DFT results

[PBEsol] CuPt-ordered GaAlAs2, (11-20)-oriented surface, 8.0 Å film: E_vac − E_CBM = 4.2 eV
[r2SCAN] InSb, (110)-oriented surface, 7.0 Å film: E_vac − E_CBM = 4.3 eV [experimental value: electron affinity = 4.59 eV (single crystal, (110) face, photoelectric threshold minus gap)]
[PBEsol] Au2O3 (Fdd2), (010) surface, 12.8 Å film: E_vac − E_CBM = 6.3 eV
[LDA] PbSe (Cmcm), sheet, 3 layers: E_vac − E_CBM = 3.9 eV [experimental value: PbSe (Fm-3m): electron affinity = 4.2 eV]